Computed values

rev-vdW-DF2 predicts that NH2NH adsorbed on Mo(110) precovered with 1.8 CH2CHCHCH2 per nm² (1.12 nm² cell) (remark: the layer has a lower arrangement that the search missed) has a shortest interfacial N–Mo bond, adsorbate N to surface Mo of 2.14 Å, a length of the N–H bond in the adsorbed state of 1.03 Å and a d(N–N) in the adsorbate of 1.46 Å.